First-principles data

At the r²SCAN+rVV10 level, the reaction SiH3(g) + Cl* → SiH3Cl(g) (abstraction by a radical) at a surface Si atom on Cl/Si(001)-(2×1) (2.36 nm² slab cell) (remark: not checked against measurements) shows a precursor-state adsorption energy before reaction (negative = bound) of -0.13 eV, an E(separated products) − E(separated reactants) of -0.49 eV, a reaction energy from separated reactants to adsorbed products, before desorption of -0.74 eV and an energy of desorption of the gaseous product of 0.25 eV.
According to PBE0-D3(BJ), gaseous MnCp(CO)2(PF3) has a molecular dipole moment of 3.63 D, an orbital energy of the HOMO of -6.95 eV, a calculated HOMO/LUMO gap, ΔE_H-L of 6.32 eV, a zero-point vibrational correction of 301.6 kJ/mol, a S° at T = 298 K of 480 J/(mol K) and a harmonic wavenumber of the most intense infrared absorption of 2056 1/cm.
At the LDA level, ZB AlN containing 25% antimony (cation basis) (zero external stress, random alloy modelled by one Al₃₆Sb₁₂N₄₈ SQS) (remark: the same calculation in HSE06 missed its lab check) shows a calculated band gap (counting any defect levels) of 0.58 eV.
According to transition-state theory on r²SCAN-D4//PBE0-D3(BJ), the gas-phase reaction CaCp2 + H2O → CaCp(OH) + CpH (remark: not checked against measurements; the saddle lies below the separated products; the barrier from the reactants' complex may be much higher) has a log10 of the pseudo-first-order rate constant in s⁻¹ at 100 Pa of co-reactant and 200 °C of 1.2, a log10 of the pseudo-first-order rate constant in s⁻¹ at 100 Pa of co-reactant and 300 °C of 2.4 and a log10 of the pseudo-first-order rate constant in s⁻¹ at 100 Pa of co-reactant and 400 °C of 2.9.
At the r²SCAN level, aluminum interstitial migration in divanadium nitride (P3̄1m) shows a Bader charge on Al at the saddle point of 1.16 e, a μ(Al) at the transition state of 0.0 μ_B, a relaxation volume at the saddle point of 13.0 Å3, a shortest Al-N interatomic distance at the saddle point of 1.96 angstrom and a shortest Al-V interatomic distance at the saddle point of 2.24 angstrom.
According to scalar-relativistic ωB97M-V, an isolated pair of neutral Co and Re atoms (lowest electronic state found, classical scattering by the repulsive part of the potential, by centre-of-mass energy) (remark: not checked against measurements) has a cross section for momentum transfer at an energy of 100 eV of 3.94 Å², a cross section for momentum transfer at an energy of 300 eV of 2.63 Å², a cross section for momentum transfer at an energy of 1000 eV of 1.55 Å² and a cross section for momentum transfer at an energy of 3000 eV of 0.874 Å².
According to ωB97M-V//ωB97X-D3(BJ), the dissociation of gas-phase AlCl₃(OH₂)⁺ into AlCl₂(OH₂)⁺ and Cl (remark: not checked against measurements) has an energy of dissociation at 0 K of 1.13 eV.
At the r²SCAN + Boltzmann transport with a constant mean free path level, LiAg₂Ge (Fm3̄m) (relaxed using the r2SCAN functional) (remark: not checked against measurements) shows a transverse Lorentz-force magnetoresistance Δρ/ρ (mean over three axes, B × MFP = 100 T nm) of 0.45 %, a transverse Lorentz-force magnetoresistance Δρ/ρ (mean over three axes, B × MFP = 1000 T nm) of 20 %, a longitudinal orbital magnetoresistance Δρ/ρ at Bℓ = 100 T nm, averaged over three axes of 0.43 % and a longitudinal orbital magnetoresistance Δρ/ρ at Bℓ = 1000 T nm, averaged over three axes of 16 %.
At the ωB97M-V//ωB97X-D3(BJ) level, the dissociation of gas-phase SiFI⁺ into SiI⁺ and F (remark: not checked against measurements) shows an energy of dissociation at 0 K of 3.83 eV.
According to ωB97M-V//r²SCAN+rVV10, the reaction Hf(NEtMe)4 → HfC12H32N4(H)* (in which the surface's O-H bond parts, with what it took from the surface in brackets; Hf(NEtMe)4 = tetrakis(ethylmethylamido)hafnium) at a full inhibitor layer of butylphosphonic acid (bound by BuPO3H2 + OH* → PC4H10O3* + H2O; 3.3 per nm²) on a-HfO₂ with an OH site density of 6.7 sites/nm² (lateral cell area: 1.19 nm²) (remark: not checked against measurements; an unconfirmed saddle; one patch of a glass that a learned potential made) has a transition-state energy relative to the separated reactants of 0.68 eV, a ΔE‡ (from the adsorbed state) of 1.58 eV and a TS energy on the inhibited surface relative to that on the uninhibited surface, each at its best site of 2.33 eV.
According to RPBE//rev-vdW-DF2, the reaction Ru(dmbd)* → Ru* + dmbd* on Ru(10-15) (dmbd: 2,3-dimethylbutadiene) (remark: this method puts whole depositions too far uphill) has a surface reaction energy ΔE, each adsorbate in its own cell of -0.29 eV.
At the r²SCAN+rVV10 on rescaled r²SCAN geometries level, H trapped at a vacancy of Al in Ti2AlC (P63/mmc) (remark: not checked against measurements) shows a log10 of the vacancy-to-host-atom ratio at which half of the hydrogen is trapped at 100 °C of -11.0, a log10 of the vacancy-to-host-atom ratio at which half of the hydrogen is trapped at 400 °C of -6.3 and a log10 of the vacancy-to-host-atom ratio at which half of the hydrogen is trapped at 800 °C of -4.0.